Relaxed structures from a DFT study of As on Ga's site near the interface of Al2O3 on cation-terminated In0.5Ga0.5As(001)

They can include metastable forms and reference structures, such as a clean host or a free molecule. Learned potentials proposed many of the starting structures, and made any amorphous part.

A periodic cell (Al58As49Ga27H2In28O98), relaxed in r2SCAN:
262
Lattice="11.849 0 0 0 11.7451 0 0.4268 0.5867 31.418" pbc="T T T"
In 6.543 5.634 0.03
In 0.503 0.086 0.125
Ga 9.082 3.109 0.075
O 7.916 10.612 0.125
Ga 2.685 3.299 0.245
In 11.439 6.61 0.3
In 6.156 0.063 0.45
Ga 2.947 9.164 0.893
Ga 8.995 9.282 0.86
As 4.407 4.737 1.513
As 10.271 4.688 1.643
As 7.67 1.806 1.665
As 1.723 1.674 1.847
As 1.577 7.461 1.845
As 7.563 7.472 1.755
As 10.575 10.769 1.91
As 4.467 10.631 2.02
In 0.08 3.228 3.132
In 5.959 3.279 3.089
Ga 9.057 0.373 3.246
Ga 3.142 6.08 3.205
Ga 8.924 6.07 3.243
In 6.046 8.972 3.31
In 0.125 9.112 3.345
Ga 3.056 0.352 3.413
As 1.733 4.634 4.646
As 7.685 10.546 4.647
As 4.51 1.805 4.729
As 10.357 1.845 4.727
As 7.567 4.636 4.698
As 4.381 7.591 4.743
As 10.342 7.559 4.683
As 1.735 10.553 4.804
In 0.15 6.13 6.141
Ga 9.017 9.071 6.147
In 0.096 0.321 6.185
In 6.089 0.263 6.157
Ga 3.091 3.222 6.175
Ga 8.976 3.244 6.198
In 6.039 6.15 6.19
Ga 3.079 9.088 6.244
As 1.729 1.764 7.648
As 4.447 4.677 7.646
As 10.382 4.693 7.639
As 7.651 7.634 7.64
As 10.368 10.542 7.618
As 4.471 10.569 7.648
As 7.652 1.748 7.653
As 1.707 7.608 7.657
Ga 3.091 0.287 9.116
Ga 9.02 0.264 9.095
In 6.066 3.236 9.126
In 11.965 3.215 9.132
Ga 3.1 6.148 9.098
Ga 9.043 6.175 9.113
In 6.059 9.105 9.125
In 11.952 9.085 9.121
As 10.389 1.695 10.577
As 4.477 1.752 10.572
As 1.716 4.726 10.557
As 7.682 4.712 10.585
As 4.483 7.589 10.559
As 10.378 7.629 10.625
As 1.706 10.561 10.571
As 7.656 10.579 10.581
Ga 9.048 3.199 12.022
Ga 3.1 3.256 11.972
Ga 3.079 9.048 11.971
In 6.111 0.339 12.073
In 0.174 6.182 12.103
In 6.147 6.23 12.091
Ga 8.984 9.111 12.071
In 11.94 11.968 12.115
As 1.742 1.793 13.413
As 4.493 4.716 13.429
As 4.485 10.495 13.377
As 10.431 4.629 13.48
As 7.706 1.797 13.575
As 1.754 7.694 13.568
As 7.712 7.682 13.639
As 10.323 10.495 13.604
Ga 3.079 11.957 14.72
Ga 3.192 6.189 14.916
In 12.044 3.21 14.991
In 6.019 3.274 14.965
Ga 9.198 6.13 15.004
In 6.019 9.189 15.039
Ga 9.048 0.299 15.098
In 11.782 8.891 15.126
As 4.44 1.596 16.219
As 1.569 10.712 16.184
As 1.888 4.704 16.357
As 7.659 4.75 16.401
As 10.51 1.702 16.499
As 4.515 7.641 16.526
As 7.214 11.037 16.548
As 10.303 7.453 16.714
Ga 2.755 9.064 17.483
Ga 3.075 2.982 17.574
Ga 9.076 3.238 17.744
In 6.648 6.72 17.808
In 0.362 6.082 17.924
In 0.504 0.517 18.058
O 1.516 7.833 18.198
In 5.924 1.092 18.35
O 7.952 8.197 18.388
O 1.655 2.244 18.6
As 7.932 9.92 18.563
O 9.544 10.552 18.578
O 7.961 2.026 18.669
H 9.905 4.091 18.764
O 4.472 3.237 18.857
O 2.454 10.03 19.107
O 4.077 0.714 19.586
O 3.528 5.813 19.579
O 0.716 4.792 19.69
Al 4.868 4.759 19.69
Al 1.215 8.699 19.688
O 6.216 5.956 19.755
Al 1.192 3.135 20.032
O 11.69 11.991 20.017
O 11.588 9.517 20.064
O 5.133 9.927 20.146
Al 3.66 10.808 20.146
Al 10.349 10.79 20.114
Al 8.223 1.73 20.385
O 11.857 7.199 20.511
O 6.48 1.418 20.637
Al 4.33 2.21 20.598
O 11.524 2.668 20.838
Al 6.679 9.923 20.809
Al 3.168 6.744 20.946
O 2.363 8.27 20.988
O 9.409 0.561 21.052
O 2.709 3.116 21.09
O 5.339 3.747 21.085
Al 0.42 5.682 21.165
O 8.607 3.262 21.33
Al 6.218 6.759 21.354
O 7.109 8.296 21.408
Al 10.971 8.476 21.412
O 9.477 9.697 21.371
Al 11.487 0.994 21.667
O 2.938 10.703 21.829
Al 10.334 3.413 21.928
Al 6.906 3.78 21.927
O 2.065 5.71 21.99
O 4.57 6.867 22.003
O 7.148 11.112 22.024
O 4.355 1.176 22.156
O 10.959 5.04 22.207
Al 6.077 0.808 22.395
O 1.288 1.108 22.394
O 6.979 5.505 22.38
Al 2.812 4.144 22.548
O 9.873 7.457 22.464
Al 2.13 9.225 22.486
Al 8.475 8.547 22.581
O 0.33 8.997 22.653
Al 9.04 11.287 22.678
Al 2.869 0.436 22.829
O 10.941 11.42 22.881
O 6.698 2.47 23.056
O 10.932 2.332 23.216
Al 10.265 6.108 23.517
O 4.149 4.701 23.554
O 1.46 3.792 23.667
Al 3.812 6.564 23.737
O 2.923 8.127 23.667
O 8.847 0.965 23.829
O 8.745 9.873 23.77
Al 1.03 2.08 23.862
O 7.618 7.675 23.942
Al 11.824 10.254 23.861
Al 7.248 5.992 24.085
O 8.953 5.179 24.235
O 1.783 10.354 24.155
O 6.153 12.141 24.295
O 2.777 1.367 24.364
Al 7.364 1.653 24.442
O 11.738 6.409 24.475
O 5.28 6.727 24.72
Al 1.121 5.158 24.797
Al 10.239 1.625 24.873
Al 2.421 8.995 25.132
O 12.03 1.374 25.209
Al 4.979 4.676 25.201
O 6.76 4.686 25.169
O 2.663 5.871 25.21
Al 8.219 8.915 25.168
O 11.047 9.582 25.291
O 6.37 9.523 25.389
O 9.514 7.557 25.588
Al 8.528 4.094 25.68
O 10.245 3.333 25.778
Al 11.415 7.798 25.761
Al 6.064 11.211 25.806
Al 3.695 1.47 25.883
O 7.884 2.431 25.878
O 4.586 3.051 25.934
Al 5.418 8.124 25.871
O 1.273 8.293 26.248
O 3.757 8.704 26.238
O 1.019 4.296 26.342
O 9.726 12.211 26.256
O 4.559 11.79 26.491
Al 10.283 10.497 26.734
Al 0.727 1.021 26.826
O 8.598 9.678 26.752
O 4.515 5.36 26.9
Al 2.625 5.071 27.035
O 2.378 1.476 27.107
Al 11.397 3.638 27.114
O 11.154 6.538 27.081
Al 9.39 6.619 27.077
O 6.565 7.44 27.075
O 12.089 11.163 27.11
O 8.674 5.031 27.214
O 6.936 12.026 27.169
Al 8.437 1.263 27.333
Al 2.623 8.062 27.625
Al 4.849 3.656 27.719
O 11.535 2.028 27.867
O 1.927 6.418 27.988
Al 5.577 6.33 28.144
Al 7.625 8.808 28.07
O 3.102 3.78 28.211
O 10.839 9.405 28.219
Al 5.435 12.079 28.341
O 4.912 2.064 28.412
O 8.587 2.661 28.437
O 6.054 9.688 28.447
O 6.216 4.625 28.491
Al 12.12 6.169 28.479
O 8.864 7.431 28.488
O 4.164 7.532 28.463
Al 0.391 10.35 28.636
Al 3.082 1.922 28.749
Al 7.95 4.229 28.708
O 11.735 4.459 28.708
O 1.99 9.491 28.713
O 9.27 12.062 28.813
O 3.725 11.876 29.127
Al 10.677 1.279 29.264
Al 9.998 8.446 29.478
Al 5.205 8.553 29.458
O 8.452 9.494 29.531
O 6.223 7.12 29.744
O 11.447 7.16 29.701
Al 3.047 10.458 29.786
Al 8.107 11.161 29.788
O 11.802 11.682 29.767
O 6.54 12.011 29.817
O 1.708 2.083 29.903
Al 0.637 3.496 30.035
O 8.323 4.738 30.415
O 10.881 2.62 30.543
O 4.206 9.376 30.612
H 4.128 3.222 30.675
O 1.504 4.614 31.059
O 10.474 8.81 31.187
O 2.177 10.77 31.276

A periodic cell (Al58As49Ga27H2In28O98, charge -1, net moment 1 μB), relaxed in r2SCAN:
262
Lattice="11.849 0 0 0 11.7451 0 0.4268 0.5867 31.418" pbc="T T T"
In 6.628 5.505 0.021
In 0.446 0.097 0.077
Ga 9.13 3.097 0.072
O 7.931 10.626 0.104
Ga 2.671 3.366 0.309
In 11.42 6.59 0.331
In 6.169 0.063 0.436
Ga 2.91 9.174 0.892
Ga 8.975 9.275 0.888
As 4.286 4.879 1.545
As 7.635 1.847 1.656
As 10.229 4.696 1.678
As 1.662 1.678 1.827
As 7.485 7.536 1.763
As 1.514 7.505 1.878
As 10.535 10.805 1.909
As 4.437 10.656 2.002
In 5.873 3.361 3.01
In 0.044 3.236 3.14
Ga 8.991 0.392 3.239
Ga 8.845 6.127 3.229
Ga 3.021 6.083 3.259
In 6.012 9.012 3.328
Ga 3.011 0.376 3.39
In 0.062 9.156 3.354
As 4.468 1.845 4.7
As 10.304 1.854 4.727
As 1.639 4.642 4.712
As 7.508 4.651 4.678
As 4.321 7.62 4.746
As 10.286 7.585 4.693
As 7.63 10.585 4.682
As 1.702 10.574 4.809
Ga 8.959 9.089 6.148
In 6.024 0.304 6.152
In 11.897 0.333 6.173
Ga 3.044 3.227 6.174
Ga 8.917 3.257 6.18
In 5.98 6.164 6.166
In 11.915 6.151 6.166
Ga 3.039 9.1 6.249
As 4.403 4.686 7.646
As 7.593 7.637 7.64
As 10.328 10.546 7.619
As 1.685 1.763 7.654
As 7.608 1.757 7.66
As 10.313 4.696 7.654
As 1.662 7.613 7.667
As 4.428 10.584 7.659
Ga 3.045 0.288 9.116
Ga 8.977 0.26 9.087
In 6.018 3.24 9.116
In 11.921 3.218 9.121
Ga 3.054 6.148 9.098
Ga 8.977 6.178 9.105
In 6.005 9.101 9.128
In 11.91 9.09 9.117
As 10.36 1.678 10.573
As 4.438 1.751 10.572
As 1.681 4.712 10.566
As 7.633 4.711 10.58
As 4.433 7.578 10.582
As 10.338 7.618 10.615
As 1.67 10.552 10.576
As 7.617 10.566 10.584
Ga 3.07 3.243 11.982
Ga 9.005 3.189 11.977
Ga 3.03 9.044 11.987
In 6.06 0.321 12.062
In 6.09 6.19 12.097
In 11.979 6.173 12.089
Ga 8.952 9.086 12.058
In 11.923 11.961 12.114
As 1.743 1.759 13.434
As 10.41 4.577 13.447
As 4.442 10.483 13.391
As 7.65 1.824 13.531
As 4.464 4.671 13.473
As 7.676 7.641 13.622
As 1.698 7.675 13.586
As 10.289 10.486 13.586
Ga 3.091 11.956 14.784
Ga 9.118 6.024 14.937
Ga 3.163 6.175 14.92
Ga 8.984 0.329 14.992
In 5.959 3.191 15.036
In 12.028 3.175 14.975
In 6.005 9.172 15.017
In 11.746 8.906 15.134
As 1.552 10.687 16.234
As 1.912 4.62 16.342
As 4.536 1.423 16.366
As 7.636 4.69 16.419
As 10.489 1.651 16.452
As 4.495 7.621 16.516
As 7.342 10.931 16.489
As 10.311 7.283 16.637
Ga 2.757 9.041 17.522
Ga 3.111 2.888 17.595
Ga 9.108 3.186 17.748
In 6.661 6.712 17.775
In 0.44 6.034 17.909
As 8.777 9.525 17.897
In 0.477 0.522 18.085
O 1.454 7.863 18.223
In 6.049 0.608 18.537
O 7.576 8.408 18.505
O 1.618 2.244 18.61
O 8.107 1.926 18.685
H 9.971 4.093 18.695
O 4.392 3.334 18.882
O 2.556 10.007 19.156
O 8.447 10.62 19.441
O 4.018 0.79 19.573
O 3.527 5.915 19.586
O 0.733 4.83 19.721
Al 4.854 4.837 19.684
O 6.214 6.028 19.741
Al 1.119 8.713 19.719
O 5.512 10.399 19.845
O 11.345 9.475 19.896
Al 1.201 3.158 20.043
O 11.56 11.938 20.011
Al 3.794 10.858 20.118
Al 10.141 10.826 20.212
Al 8.279 1.755 20.409
Al 4.354 2.284 20.537
O 6.53 1.429 20.611
O 11.892 7.265 20.582
Al 7.065 10.036 20.582
O 11.53 2.671 20.817
O 5.375 3.796 21.049
Al 3.18 6.813 20.973
O 2.348 8.324 20.996
O 2.714 3.149 21.097
O 9.473 0.653 21.195
Al 0.455 5.727 21.195
O 8.631 3.313 21.322
Al 6.262 6.848 21.334
O 7.167 8.395 21.365
Al 10.943 8.522 21.445
O 9.539 9.761 21.575
Al 11.435 1.004 21.69
O 3.118 10.7 21.836
Al 10.361 3.443 21.92
Al 6.926 3.829 21.912
O 2.1 5.751 22.012
O 4.609 6.95 21.997
O 7.248 11.147 22.002
O 4.415 1.241 22.104
O 10.983 5.072 22.206
O 1.3 1.069 22.346
O 7 5.562 22.35
Al 6.131 0.816 22.357
Al 2.836 4.168 22.549
O 9.869 7.492 22.498
Al 2.176 9.281 22.503
O 0.356 9.137 22.567
Al 8.462 8.605 22.652
Al 2.939 0.495 22.75
Al 9.036 11.328 22.805
O 6.716 2.505 23.032
O 10.932 11.493 23.035
O 10.976 2.346 23.191
O 4.185 4.73 23.528
Al 10.279 6.131 23.53
O 1.483 3.793 23.653
Al 3.838 6.58 23.735
O 2.923 8.125 23.668
Al 1.064 2.066 23.827
O 8.83 1.049 23.866
O 8.7 9.911 23.878
Al 11.851 10.28 23.899
O 7.608 7.686 23.952
Al 7.265 5.997 24.069
O 8.967 5.172 24.201
O 1.81 10.337 24.162
O 2.812 1.382 24.305
O 6.166 12.154 24.257
Al 7.328 1.711 24.459
O 11.767 6.413 24.472
O 5.288 6.727 24.739
Al 10.291 1.598 24.839
Al 1.148 5.153 24.801
O 6.779 4.678 25.13
Al 2.436 8.983 25.148
O 12.08 1.368 25.19
Al 4.994 4.694 25.196
O 2.7 5.85 25.215
Al 8.201 8.892 25.229
O 11.067 9.547 25.296
O 6.362 9.506 25.412
Al 8.556 4.076 25.64
O 9.522 7.522 25.588
O 10.261 3.301 25.726
Al 3.707 1.468 25.848
Al 11.436 7.784 25.782
Al 6.06 11.204 25.76
O 7.846 2.444 25.929
O 4.609 3.046 25.897
Al 5.421 8.109 25.916
O 9.754 12.171 26.206
O 1.034 4.287 26.333
O 1.293 8.269 26.254
O 3.764 8.697 26.253
O 4.556 11.775 26.435
Al 0.744 1.002 26.82
O 8.609 9.639 26.797
Al 10.29 10.47 26.759
O 4.559 5.341 26.912
Al 2.651 5.055 27.047
O 2.398 1.466 27.075
Al 11.402 3.621 27.089
O 11.18 6.527 27.09
Al 9.416 6.59 27.085
O 6.607 7.409 27.071
O 12.103 11.14 27.1
O 6.934 11.998 27.127
O 8.744 4.979 27.176
Al 8.465 1.187 27.28
Al 2.633 8.046 27.645
Al 4.899 3.625 27.694
O 11.547 2.015 27.83
O 1.941 6.397 27.998
Al 7.636 8.752 28.113
O 3.147 3.755 28.191
Al 5.642 6.284 28.159
O 10.853 9.382 28.238
Al 5.451 12.046 28.324
O 4.937 2.031 28.379
O 8.833 2.563 28.408
O 6.322 4.545 28.427
O 4.189 7.503 28.45
Al 12.133 6.145 28.502
O 8.891 7.392 28.497
O 6.067 9.643 28.477
Al 3.104 1.904 28.725
Al 8.073 4.123 28.651
O 11.749 4.432 28.688
O 1.985 9.483 28.712
Al 12.23 10.366 28.655
O 9.261 11.946 28.732
O 3.747 11.845 29.092
Al 10.559 1.343 29.193
Al 10.014 8.417 29.505
Al 5.211 8.502 29.489
O 8.453 9.435 29.571
O 6.242 7.07 29.738
O 11.46 7.142 29.72
O 11.74 11.723 29.732
Al 3.055 10.443 29.777
Al 8.108 11.11 29.777
O 6.561 12.001 29.789
O 1.735 2.068 29.868
Al 0.654 3.468 30.019
O 8.53 4.64 30.274
O 10.911 2.591 30.544
O 4.187 9.345 30.617
H 4.11 3.268 30.735
O 1.481 4.614 31.042
O 10.468 8.794 31.217
O 2.161 10.788 31.244

A periodic cell (Al58As49Ga27H2In28O98, charge +2), relaxed in HSE06:
262
Lattice="11.849 0 0 0 11.7451 0 0.4268 0.5867 31.418" pbc="T T T"
In 6.518 5.654 0.019
In 0.536 0.078 0.104
Ga 9.079 3.126 0.064
O 7.885 10.559 0.137
Ga 2.68 3.322 0.242
In 11.415 6.599 0.269
In 6.154 0.03 0.466
Ga 2.955 9.135 0.85
Ga 8.987 9.253 0.863
As 4.405 4.747 1.517
As 7.654 1.803 1.647
As 10.259 4.697 1.648
As 1.708 1.68 1.837
As 1.549 7.462 1.821
As 7.536 7.461 1.764
As 10.571 10.768 1.881
As 4.445 10.616 2.015
In 0.059 3.226 3.113
In 5.945 3.271 3.068
Ga 9.042 0.374 3.212
Ga 3.113 6.087 3.184
Ga 8.902 6.069 3.241
In 6.019 8.965 3.3
In 0.108 9.115 3.316
Ga 3.033 0.351 3.397
As 1.694 4.644 4.631
As 7.652 10.555 4.624
As 4.484 1.814 4.716
As 10.327 1.851 4.71
As 7.529 4.638 4.692
As 4.346 7.6 4.736
As 10.313 7.584 4.671
As 1.696 10.561 4.793
In 6.057 0.265 6.121
Ga 3.052 3.234 6.148
In 0.11 6.146 6.102
Ga 8.977 9.093 6.125
In 11.905 0.33 6.152
Ga 8.937 3.247 6.175
In 5.992 6.152 6.162
Ga 3.041 9.099 6.223
As 1.675 1.779 7.629
As 7.596 1.756 7.64
As 4.394 4.699 7.638
As 10.339 4.716 7.61
As 1.648 7.626 7.64
As 7.59 7.652 7.617
As 4.432 10.591 7.632
As 10.32 10.579 7.611
Ga 3.045 0.309 9.077
Ga 8.972 0.299 9.082
In 5.996 3.234 9.086
In 11.918 3.245 9.085
Ga 3.028 6.167 9.072
Ga 8.981 6.193 9.058
In 5.998 9.114 9.094
In 11.901 9.116 9.078
As 7.609 4.727 10.537
As 4.394 7.62 10.549
As 1.645 10.596 10.546
As 4.394 1.788 10.573
As 10.335 1.772 10.573
As 1.65 4.74 10.56
As 10.331 7.64 10.578
As 7.59 10.595 10.56
In 11.938 0.328 12.047
In 6.04 0.364 12.012
Ga 3.015 3.279 11.992
Ga 8.978 3.279 12
In 6.018 6.181 12.007
Ga 2.987 9.081 11.952
Ga 8.938 9.111 11.991
In 11.942 6.201 12.06
As 4.376 10.567 13.341
As 1.634 1.889 13.507
As 7.602 1.873 13.514
As 4.422 4.714 13.482
As 10.328 4.742 13.532
As 7.586 7.655 13.516
As 10.296 10.564 13.466
As 1.661 7.687 13.572
Ga 3.044 0.306 14.737
In 5.911 9.143 14.847
Ga 9.003 0.366 14.869
Ga 3.088 6.177 14.934
In 5.972 3.296 15.023
Ga 8.953 6.192 14.989
In 11.779 9.075 15.004
In 11.856 3.292 15.069
As 1.562 10.758 16.2
As 4.536 1.493 16.297
As 7.373 10.817 16.299
As 1.805 4.7 16.439
As 10.321 1.687 16.49
As 7.652 4.672 16.543
As 4.481 7.669 16.477
As 10.343 7.508 16.641
As 8.849 9.272 17.402
Ga 2.843 9.178 17.469
Ga 3.05 2.856 17.609
In 6.479 6.604 17.832
In 0.318 0.52 17.958
Ga 8.835 2.892 18.017
O 1.439 8.156 18.247
In 6.037 0.491 18.306
O 9.7 10.394 18.363
In 1.234 6.094 18.543
O 7.665 8.457 18.495
O 1.617 2.073 18.568
O 7.824 1.505 18.914
O 4.252 3.377 18.934
H 9.561 3.729 19.103
O 2.817 10.136 19.15
O 3.175 6.075 19.56
O 4.402 0.754 19.656
O 5.906 5.909 19.727
Al 1.351 9.154 19.693
O 0.778 4.491 19.843
Al 4.448 4.879 19.771
O 5.77 10.275 19.755
O 11.778 11.673 19.913
Al 1.199 2.825 20.104
Al 7.211 9.309 20.061
Al 10.229 10.618 20.066
O 11.478 9.287 20.212
Al 4.091 10.842 20.207
Al 4.409 2.319 20.63
O 12.084 6.841 20.56
Al 8.035 1.491 20.721
O 8.801 9.675 20.837
O 6.32 2.352 20.903
O 11.502 2.427 20.862
O 9.608 0.452 21.013
O 2.31 8.417 20.997
Al 2.973 6.829 21.123
O 2.6 2.811 21.157
O 4.603 4.104 21.345
Al 0.487 5.334 21.341
O 7.002 8.038 21.255
Al 6.065 6.567 21.388
O 8.659 3.05 21.537
Al 11.345 8.107 21.494
Al 11.494 0.746 21.58
O 3.283 10.659 21.854
O 7.366 12.004 21.904
Al 10.367 3.23 22.011
Al 6.953 3.642 21.997
O 4.462 6.831 22.019
O 2.112 5.6 22.087
O 4.374 1.241 22.21
O 10.904 4.906 22.271
O 1.265 0.851 22.433
O 6.918 5.381 22.371
O 9.928 7.497 22.354
Al 8.408 8.516 22.369
Al 3.086 4.036 22.476
Al 2.278 9.287 22.558
Al 6.025 1.097 22.682
O 0.472 8.91 22.719
Al 8.995 11.486 22.726
O 10.891 11.236 22.808
Al 2.931 12.148 22.844
O 11.042 2.257 23.303
O 6.634 2.658 23.41
Al 10.218 6.118 23.536
O 8.63 9.905 23.5
O 1.589 3.709 23.613
O 2.997 8.11 23.669
Al 1.047 2.017 23.82
O 4.184 4.681 23.757
O 7.697 7.656 23.794
Al 11.881 10.22 23.843
Al 3.836 6.505 23.871
O 8.928 1.058 23.958
Al 7.185 6.008 24.089
O 1.872 10.348 24.103
O 8.916 5.186 24.228
O 2.83 1.297 24.379
O 11.769 6.368 24.394
O 6.237 12.158 24.393
Al 7.435 1.683 24.63
Al 1.185 5.099 24.716
O 5.392 6.827 24.652
Al 10.333 1.674 24.979
Al 8.27 8.933 25.013
Al 2.476 8.977 25.124
O 12.108 1.364 25.247
O 2.63 5.946 25.226
O 11.06 9.58 25.243
Al 5.079 4.486 25.262
O 6.807 4.739 25.261
O 6.435 9.533 25.337
O 9.571 7.529 25.455
Al 8.559 4.139 25.71
Al 11.476 7.775 25.691
O 10.289 3.371 25.789
Al 3.719 1.405 25.919
Al 5.47 8.156 25.854
Al 6.131 11.186 25.892
O 7.93 2.491 26.036
O 4.683 2.927 26.01
O 1.299 8.318 26.21
O 3.802 8.717 26.222
O 9.778 0.495 26.33
O 1.063 4.294 26.299
O 4.615 11.758 26.548
O 8.65 9.669 26.623
Al 10.33 10.502 26.718
O 4.545 5.314 26.85
Al 0.771 1.022 26.867
Al 2.643 5.083 27.011
O 11.188 6.573 27.031
Al 9.426 6.654 27.006
O 6.607 7.443 27.04
O 2.422 1.456 27.143
Al 11.459 3.657 27.11
O 12.137 11.152 27.084
O 8.737 5.064 27.234
O 6.991 12.051 27.218
Al 8.49 1.299 27.427
Al 2.655 8.066 27.608
Al 4.87 3.641 27.768
O 11.577 2.052 27.878
O 1.95 6.436 27.966
Al 7.662 8.831 27.985
Al 5.621 6.325 28.099
O 3.122 3.79 28.2
O 10.851 9.45 28.211
Al 12.139 6.203 28.445
O 4.203 7.516 28.411
O 8.903 7.479 28.403
O 6.072 9.682 28.362
Al 5.447 12.094 28.376
O 4.935 2.076 28.507
O 8.695 2.703 28.53
O 6.256 4.629 28.47
Al 0.416 10.37 28.627
Al 7.999 4.263 28.72
O 11.784 4.491 28.686
O 2.011 9.492 28.685
Al 3.104 1.932 28.78
O 9.282 12.098 28.883
O 3.74 11.88 29.143
Al 10.69 1.332 29.279
Al 10.004 8.468 29.442
Al 5.239 8.552 29.399
O 8.458 9.515 29.458
O 6.245 7.119 29.713
O 11.462 7.187 29.668
O 11.835 11.72 29.743
Al 3.069 10.448 29.762
Al 8.113 11.159 29.8
O 6.539 11.985 29.842
O 1.73 2.113 29.921
Al 0.657 3.526 30.033
O 8.32 4.781 30.434
O 10.905 2.666 30.553
O 4.231 9.359 30.567
H 4.138 3.252 30.68
O 1.505 4.642 31.069
O 10.433 8.778 31.17
O 2.188 10.75 31.245
